formula	space group	system	theory	remark	ΔEf [eV]
AsAu2BiCs4	Amm2	neutral As vacancy, pure-element reservoirs, 32-atom supercell	DFT (r2SCAN)	-	2.7
Bi2Pd	Fm-3m	neutral antisite Pd on the Bi sublattice, Pd-rich case, periodic cell with 24 atoms	PET-MAD-S 1.6 (machine-learned potential)	-	-0.2
L21 Co2GaHf	-	neutral antisite Co on the Hf sublattice, pure-element reservoirs, 32-atom supercell	DFT (LDA)	doubtful	2.3
AuBa2Ca	R3m	neutral interstitial O, pure-element reservoirs, 28-atom supercell	hybrid DFT (HSE06)	doubtful: it includes the strain energy of another functional's geometry	-5.5
CrMnRh6	P-6m2	neutral interstitial B, pure-element reservoirs, 24-atom supercell	DFT-PBEsol	doubtful	1.0
Ge4La2MgRh3	P-4m2	neutral antisite Rh on the Ge sublattice (site 1 of 3), pure-element reservoirs, 30-atom supercell	PET-MAD-S 1.6 (machine-learned potential)	-	1.0
Cd2Li2PSb	R3m	neutral antisite Li on the Cd sublattice (next to 6 Li, 3 P and 1 Sb), pure-element reservoirs, 24-atom supercell	DFT-PBEsol	-	-0.7
ordered Ba0.5Sr0.125Ca0.375	P4/mmm	neutral interstitial Sr, pure-element reservoirs, 32-atom supercell	DFT-PBEsol	-	1.3
Mo2NbO10V	P4mm	neutral interstitial C, pure-element reservoirs, 28-atom supercell	DFT (LDA)	doubtful: it includes the strain energy of another functional's geometry	4.0
Bi3SiTe4Y8	R-3m	neutral Y vacancy (next to 2 Bi, 1 Si and 3 Te), pure-element reservoirs, 32-atom supercell	hybrid DFT (HSE06)	doubtful: it includes the strain energy of another functional's geometry	2.3
GePRu2Sr	I4mm	neutral interstitial Ge, pure-element reservoirs, 25-atom supercell	r²SCAN+rVV10	-	3.5
V6RuPd	Pm-3	neutral Pd-on-Ru antisite, 32-atom cell, from the pure elements	BEEF-vdW	doubtful: it includes the strain energy of another functional's geometry	0.6
HgS3SeZn3	R3m	neutral Se vacancy, pure-element reservoirs, 32-atom supercell	DFT (r2SCAN)	-	2.2
GeO6Pd2	-	neutral O vacancy (next to 3 Pd) in a sheet, pure-element reservoirs, 27-atom supercell	DFT (LDA)	doubtful: it includes the strain energy of another functional's geometry	2.1
MgFeCr3AlO8	R3m	neutral H interstitial, 28-atom cell, from the pure elements	TM	not the ground state; doubtful: it includes the strain energy of another functional's geometry	1.6
Al4As5Ga3P2	I-4m2	neutral antisite P on the Ga sublattice (next to 2 As and 2 P), pure-element reservoirs, 28-atom supercell	WC	doubtful: it includes the strain energy of another functional's geometry	2.3